Computed values

formula & system & theory & mean length of the stretching bonds [Å] & Cartesian force constant between the bond's two atoms (along the bond) [eV/Å²] & hydrogen-bond length from H to O [Å] \\
\hline
hydroxylated α-cristobalite SiO2(101) (single silanols, 4.9 OH/nm²) & band of the O-H stretch of hydrogen-bonded OH bonded to Si (the 2nd highest in wavenumber of 4 such; one mode per cell) at the reacting site before the step Si-O-H* + HfCl4 → Si-O-HfCl3* + HCl (earlier: SiCl4 binds at O-H and loses Cl as HCl, then H2O replaces the grafted group's Cl with OH, releasing HCl (three times)), A_cell = 1.6 nm² & r2SCAN+rVV10 & 0.974 & 43.6 & 1.92 \\